Calculated properties

DFT (PBEsol) run on Ti2ScKO6 [P4/mmm, tetragonal] (remark: without LO-TO splitting) finished: top optical phonon = 839 cm-1